Calculated properties

According to MS2, Bi substituting for Se (Bi_Se) in a sheet of WSSe (25% Bi) (remark: doubtful) has a work function of 4.64 eV.